Simulation summary

Q: What does PBEsol give for the point defect Vac_N[0] (site 5 of 7) in InGa₇N₇As in Pm (32-atom supercell, referenced to the pure elements)?
A: The formation energy is 3.04 eV.

Task: estimate the PBEsol result for Zr₂FeZn in Cmmm.
Answer: magnetic moment 0.10 μB/atom

Task: estimate the LAK result for LiNbO3-type magnesium titanate in R3c.
Answer: theoretical widest gap near the Fermi level 3.977 eV and theoretical gap between filled and empty levels 3.977 eV
Measurements on MgTiO3 (R-3) find a band gap of 3.7 eV (298 K).

Q: What does HSE06 give for Ir4SnP11 in P1 (middle pair) (remark: doubtful: it includes the strain energy of another functional's geometry)?
A: The interaction energy of the pair (negative for attraction) is -0.351 eV.

Q: What does DD-r2SCANH give for the point defect Vac_Cl[0] (1-fold site) in manganese tetrachloride in P2/c (calculated in a cell of 30 atoms)?
A: The theoretical widest gap near the Fermi level is 1.971 eV, the theoretical gap between filled and empty levels is 1.971 eV, the net spin moment of the cell is 19 μB and the largest spin moment on one atom is 3.746 μB.

Q: What does HSEsol give for the (101) facet of V₃Cr₂Ru in P4/mmm (t_film = 11.0 Å)?
A: The work function is 3.89 eV.

Q: What does PBEsol give for the point defect Vac_Mg[0] (site 2 of 4) in Mg₉In₂Sn in P4/mmm (calculated in a cell of 24 atoms)?
A: The density of states within about 0.4 eV of the Fermi level is 0.421 states/eV per atom.

Q: What does r2SCAN+rVV10 give for Sr₂PbGe₂ in Cmmm?
A: The density of states within about 0.2 eV of the Fermi level is 0.350 states/eV per atom.

Task: estimate the r2SCAN+D3(BJ) result for titanium dibromide in Cm (remark: doubtful).
Answer: electron effective mass 1.09 m_e

Q: What does PBEsol give for the (110) facet of Hf₅Se₄ in I4/m (t_film = 21.9 Å)?
A: The surface energy is 0.71 J/m2.

Task: estimate the SevenNet-0 (machine-learned potential) result for the (110) facet of TiMoN in I4₁md (t_film = 4.4 Å).
Answer: surface energy 2.06 J/m2

Task: estimate the HSEsol result for the (010) surface of Ge2Si5C in Cm (7.3 Å film).
Answer: theoretical band gap 0.82 eV

Task: estimate the HSE06 result for the (110) facet of Ni₈P in I4/mmm (t_film = 10.3 Å) (remark: doubtful: it includes the strain energy of another functional's geometry).
Answer: surface energy 2.05 J/m2

Q: What does PBEsol give for the (110) facet of CaLa₂Zn in P4mm (t_film = 7.7 Å)?
A: The density of states within about 0.2 eV of the Fermi level is 1.199 states/eV per atom.

Q: What does PET-OMat-S (machine-learned potential) give for Cu₃AgSi₂Se₆ in P1?
A: The transverse speed of sound in a polycrystal is 2.071 km/s and the elastic Debye temperature is 245.8 K.

Q: What does PET-MAD-S 1.6 (machine-learned potential) give for TaW₂SnS₈ in Cm (remark: doubtful: it includes the strain energy of another functional's geometry)?
A: The formation energy is -0.77 eV/atom.

Task: estimate the MACE-MPA-0 (machine-learned potential) result for the point defect Vac_Ba[0] (18-fold site) in Ba₃Ga₅ in P6₃/mmc (32-atom supercell, Ga-rich conditions).
Answer: formation energy 0.05 eV

Q: What does r2SCAN+SOC give for Mg₄ZrNb₃N₈ in R3̄m?
A: The density of states within about 0.4 eV of the Fermi level is 0.273 states/eV per atom.

Q: What does PBEsol give for the (0001) surface of MgNi3 in P63/mmc (8.2 Å film)?
A: The theoretical band gap is 0.00 eV.

Q: What does r2SCAN give for the (11-20) surface of KZnP in P63/mmc (10.1 Å film)?
A: The surface energy is 0.59 J/m2.

Q: What does r2SCAN+SOC give for MgSc2B6 in P6/mmm?
A: The volume is 9.9 Å³/atom.

Q: What does LDA+U give for the (11-20) surface of SrPuO4 in R-3m (3.9 Å film)?
A: The largest spin moment on one atom is 2.096 μB.

Q: What does r2SCAN+SOC give for Si substituting for Ga (next to 3 As and 1 P) in InGa3PAs3 in Pmm2 (1 in 12) (remark: doubtful)?
A: The substitution energy is 1.75 eV.

Task: estimate the PBEsol result for a thin film exposing the (100) face of BaNi₂Si (roughly 10 Å in thickness, outermost Ba sites occupied by Sr).
Answer: density of states within about 0.2 eV of the Fermi level 0.559 states/eV per atom